DFT results

Q: What does harmonic transition-state theory on optB88-vdW//rev-vdW-DF2 give for SiH3Cl* dissociation to SiH2Cl* and H* on CH3-precovered (10.3 nm⁻²), Si-terminated C54-TiSi2(111) (1.36 nm² surface supercell) (remark: the same calculation in rev-vdW-DF2 missed its lab check on clean surfaces' barriers; the layer has a lower arrangement that the search missed; the surface itself rearranges; counts from the reactant's rearranged layer; the top may be too high, as its layer is in a higher form than the reactant's; may include a further rebuilding of the surface; the barrier may be too low, as DFT didn't follow the whole path)?
A: The log10 of the unblocked reaction probability per gas-surface encounter at 300 °C (no blocking by the layer) is -20.1.